(331) ScRh2Tl surface (Fm-3m, cubic) | r²SCAN | work function 3.9 eV
CdRe2O8 (P-3m1, trigonal) | G0W0@r2SCAN (with r2SCAN's spin-orbit coupling added) | theoretical least direct gap by G0W0 with spin-orbit coupling 7.08 eV | theoretical excess of the least direct gap over the band gap by G0W0 with spin-orbit coupling 0.06 eV